At the DFT-r2SCAN level, zinc titanium nitride [R-3m, No. 166] shows a modulus of rigidity of 85 GPa and a Young's modulus of 227 GPa.